Simulation summary

According to PBE, the ordered Sn0.5Ge0.5Te (010) surface (Cm) (thickness t = 8.6 Å) has an E_vac − E_VBM of 4.55 eV.

At the PET-MAD-S 1.6 (machine-learned potential) level, a neutral carbon vacancy defect (VC) (site 1 of 3) in Si6C5Ge (Pmm2) (48-atom supercell, elemental reference states) shows a defect formation energy of 3.78 eV.

According to rev-vdW-DF2, ordered Hf0.25Zr0.75N (Imm2) has an electronic density of states near the Fermi level (within about 0.4 eV) of 0.267 states/eV per atom.

According to PBE+D3(BJ), zinc blende aluminum monophosphide has a calculated band-gap energy of 1.53 eV. As measured, AlP (F-43m) has a band gap of 2.45 eV (zincblende, 298 K, indirect).